{"compound": "MgLuNO", "space_group": "No. 123", "method": "DFT (PBEsol)", "elastic constant C44 [GPa]": 132.1, "Poisson's ratio (Hill average)": 0.190, "longitudinal speed of sound in a polycrystal [km/s]": 6.481, "transverse speed of sound in a polycrystal [km/s]": 4.008, "elastic Debye temperature [K]": 578.8}
{"compound": "Hf₂ZrNb₂S₁₀", "space_group": "No. 156", "method": "vdW-DF2", "density of states within about 0.4 eV of the Fermi level [states/eV per atom]": 0.332}
{"compound": "In₃Al₃As₅Sb", "space_group": "No. 156", "system": "neutral missing aluminum atom (next to 1 As and 3 Sb), 36-atom host supercell", "method": "r2SCAN meta-GGA", "mean outward shift of the defect site's first shell of neighbours [Å]": -0.338, "largest shift of a host atom [Å]": 0.341}
{"compound": "W₂CrSe₄Te₂", "space_group": "No. 156", "system": "neutral missing selenium atom (site 3 of 4), 36-atom host supercell", "method": "r2SCAN+rVV10", "remark": "doubtful", "mean outward shift of the defect site's first shell of neighbours [Å]": -0.089, "largest shift of a host atom [Å]": 0.342}
{"compound": "(010)-oriented Ti₄Mo surface", "space_group": "No. 11", "system": "8.7 Å thick layer", "method": "HSE06 hybrid DFT", "density of states within about 0.2 eV of the Fermi level [states/eV per atom]": 0.790}
{"compound": "MnP-type PtSi", "system": "cadmium incorporated on the silicon sublattice, site fraction 1/16", "method": "r2SCAN meta-GGA", "lattice constant a [Å]": 5.657, "lattice constant b [Å]": 3.594, "lattice constant c [Å]": 6.011, "mean distance from the doped site to its 8 nearest neighbours [Å]": 2.756, "change in volume per atom [%]": 1.376}
{"compound": "La₅Sn₃Cl", "space_group": "No. 193", "system": "neutral nitrogen in an interstitial position, 36-atom host supercell", "method": "HSE06 hybrid DFT", "remark": "doubtful: the average over energy may be far from the value at the Fermi level itself, and can even change the other way", "density of states within about 0.4 eV of the Fermi level [states/eV per atom]": 0.556}
{"compound": "MgZn₅Se₂Te₄", "space_group": "No. 156", "system": "neutral missing selenium atom (site 2 of 2), 36-atom cell, chemical potentials of the pure elements", "method": "WC", "remark": "doubtful: it includes the strain energy of another functional's geometry", "defect formation energy [eV]": 3.53}
{"compound": "Si3Ge2Sn", "space_group": "Pm", "method": "HSE06 hybrid DFT", "calculated widest gap near the Fermi level [eV]": 0.650, "calculated gap between filled and empty levels [eV]": 0.650}
{"compound": "La₂PtPd", "system": "(11-20) film, approximately 8 Å thick, {110} in cubic notation, with lutetium replacing the outermost lanthanum", "method": "SOGGA", "work function [eV]": 3.82}
{"compound": "Au₂CuZn₄", "space_group": "No. 166", "system": "neutral missing zinc atom (13-fold site), 28-atom cell, chemical potentials of the pure elements", "method": "DFT (PBEsol)", "defect formation energy [eV]": 0.93}
{"compound": "vacancy-ordered double perovskite Cs₂TeBr₆", "system": "sulfur incorporated on the bromine sublattice, site fraction 1/24", "method": "HSE06 hybrid DFT", "substitution energy [eV]": 2.36}
{"compound": "Mg₁₄MnBi", "space_group": "No. 187", "system": "calcium incorporated on the magnesium sublattice (next to 2 Bi and 10 Mg), site fraction 1/42", "method": "SevenNet-l3i5 (machine-learned potential)", "substitution energy [eV]": -0.40}
{"compound": "(010)-oriented Sr₂ScBiO₆ surface", "space_group": "No. 14", "system": "5.8 Å thick layer", "method": "r2SCAN meta-GGA", "surface energy [J/m2]": 1.19}
{"compound": "SnGe₆", "space_group": "No. 2", "system": "silicon incorporated on the tin sublattice, site fraction 1/4", "method": "GFN1-xTB (tight binding)", "calculated gap between filled and empty levels [eV]": 0.023}
{"compound": "AgNi₂Pd₂Sn", "space_group": "No. 44", "method": "GAM", "energy of formation [eV/atom]": -0.09}